First-principles data

PBEsol predicts that neutral v(O) (site 2 of 2) in WO3 (P4/mmm, No. 123) (under -1% of biaxial strain in the (001) plane, 32-atom cell) has an average displacement of first-nearest-neighbor atoms away from the defect site of 0.135 Å and a maximum change in position of a host atom of 0.207 Å.
PBEsol gives a (100) slab of TaRuN (P4/nmm, No. 129) (4.5 Å film) a work function Φ of 4.05 eV.